DFT results

According to DFT-r2SCAN, palladium copper tin antimonide (PdCuSnSb) [P3m1] has an atomic volume of 19.6 Å³ per atom.